First-principles data

We ran r2SCAN+U shifted to the HSE06 gap on RbFeCl3·2H2O (Pcca) and found that its n (E ∥ a, λ = 589 nm) is 1.71, its b-axis refractive index at 589 nm is 1.64 and its index of refraction for c-polarized light (589 nm) is 1.67.
When Sr2Au3Al4Ge (P-4m2) is calculated with DFT (r2SCAN), the DOS at the Fermi level (SOC included) is 0.40 per eV per atom.
We ran DFT (r2SCAN) on Fr2Pb2Ge2O7 (P-3m1) and found that its energy above the hull (EAH) is 0.0 meV atom⁻¹, its mass per unit volume is 6.83 g/cm^3 and its formation energy with SOC is -1.690 eV atom⁻¹.
When LaCuC (C2/m) is calculated with DFT (r2SCAN), the interband ε2 at 3 eV is 8.0 and the interband ε2 at 5 eV is 5.5.
When PtCuZnGa (F-43m) is calculated with DFT (r2SCAN), the nearest-neighbour bond length d(Cu–Zn) is 2.61 angstrom, the nearest-neighbour bond length d(Pt–Ga) is 2.61 angstrom and the nearest-neighbour bond length d(Pt–Zn) is 2.61 angstrom.
We ran DFT (r2SCAN) on Sr2Zn2Si3 (Cmcm) and found that its unscreened plasma frequency is 2.35 eV, its Fermi-surface rms average of vF is 4.48 ×10⁵ m/s, its ρ0 × λ is 46.3 ×10⁻¹⁶ Ω m², its minimum plasma energy ħω_p is 1.35 eV, its ħω_p (max) is 3.36 eV and its ρλ product along the best axis is 25.9 ×10⁻¹⁶ Ω m².
We ran DFT (r2SCAN) on Zr2Co2Ir2ZnIn (P-4m2) and found that its wavelength of the dip in reflectivity is 410 nm and its reflectance at the dip is 44 %.
When EuHfS3 (Pnma) is calculated with DFT (r2SCAN), the elastic stiffness C44 is 31.6 GPa, the elastic stiffness C55 is 50.9 GPa and the elastic stiffness C66 is 48.9 GPa.
We ran DFT (r2SCAN) on antiferroelectric NaCN (Pmmn) and found that its bulk/shear modulus ratio is 1.98, its longitudinal sound velocity is 5.01 km s⁻¹, its speed of sound (transverse waves) is 2.75 km s⁻¹, its average sound velocity is 3.07 km s⁻¹, its characteristic Debye temperature Θ is 364 K and its κ_min is 0.93 W/m·K.
When K2NaIrCl6 (I4/m) is calculated with r2SCAN+rVV10 shifted to the HSE06 gap, the long-wavelength limit of the optical refractive index n∞ is 1.80, the optical permittivity ε_opt is 3.23, the refractive index at 589 nm is 1.83, the long-wavelength Δn is 0.004, the birefringence value (Δn) at λ = 589 nm is 0.008 and the νd is 28.
When Sr2Te3O8 (C2/c) is calculated with DFT (r2SCAN), the pressure derivative of the band gap is -62.4 meV/GPa, the calculated bandgap volume deformation potential αV is 1.21 eV, the calculated volume deformation potential of the minimum direct band gap is 1.19 eV and the bulk modulus is 19.4 GPa.
We ran r2SCAN+SOC on C4H4O2N2 (P21/c) and found that its magnitude of the valence-band spin splitting is 0.00 meV, its α (VB spin splitting) is 0.00 eV Å, its energy separation of the spin-split conduction bands is 0.00 meV and its spin-splitting parameter α of the conduction band is 0.00 eV Å.